DFT results

DFT-LDA run on Al₂RuTi (F4̄3m, cubic), zirconium-on-titanium substitution, 1-in-16 replacement (remark: doubtful: it includes the strain energy of another functional's geometry) finished: substitution energy = 0.3 eV
PET-MAD-S 1.6+D3(BJ) (machine-learned potential) run on CaPb₄S₅ (I4/m, tetragonal), gallium-on-lead substitution, 1-in-12 replacement finished: substitution energy = 1.1 eV